crystal & space group & case & theory & remark & result \\
\hline
baddeleyite (zirconia) & - & $\mathrm{Au_{Zr}}$, charge +2, spin 1/2, about C1 symmetry, nucleus: O with 1 Au at 2.07 Å and 3 Zr at 2.25 to 2.61 Å, 2.56 Å from the atom with the most spin & r²SCAN on HSE06 geometries & - & quadrupole coupling eQVzz/h of ¹⁷O -7.88 MHz; net spin on the atom (in its Voronoi cell) 0.068 electrons \\
monoclinic hafnium oxide & - & $\mathrm{O_{i}}$-$\mathrm{W_{Hf}}$ complex, charge -1, spin 1/2, about C1 symmetry, nucleus: O with 1 W at 2.01 Å, 2 Hf at 2.14 to 2.22 Å and 1 O at 2.26 Å, part of the defect, 2.01 Å from the atom with the most spin & r²SCAN on HSE06 geometries & - & quadrupole coupling eQVzz/h of ¹⁷O -3.50 MHz; net spin on the atom (in its Voronoi cell) 0.036 electrons \\
alpha-alumina & - & $\mathrm{Pt_{Al}}$, charge -1, spin 1, about C3 symmetry, nucleus: O with 4 Al at 1.81 to 2.01 Å, 4.23 Å from the atom with the most spin, mean of 3 alike & DD-PBE0 on HSE06 geometries & the sign means little, as η is near 1 & quadrupole coupling eQVzz/h of ¹⁷O 2.18 MHz \\
ordered Hf$_{0.5}$Zr$_{0.5}$O$_2$ & Pc & $\mathrm{Y_{Hf}}$-$\mathrm{Mg_{Hf}}$ complex, polar orthorhombic phase, Hf and Zr in alternate (001) planes, charge 0, spin 1/2, about C1 symmetry, nucleus: O with 2 Hf at 2.09 to 2.13 Å, 1 O at 2.17 Å and 1 Zr at 2.21 Å, 2.17 Å from the atom with the most spin & r²SCAN on HSE06 geometries & a lower, rearranged state exists & quadrupole coupling eQVzz/h of ¹⁷O -5.02 MHz; net spin on the atom (in its Voronoi cell) 0.363 electrons \\